Calculated properties

Formula; Functional; Height of Pt above the clean surface's top atoms [Å]; Displacement of Pt from the lattice site [Å]; Distance from Pt to the nearest Ru [Å]; Bader charge of Pt [e]; Largest displacement of a host atom [Å]
one Pt atom in Ru(10-11) (substitutional site, top surface layer); rev-vdW-DF2; 0.10; 0.11; 2.66; -0.48; 0.04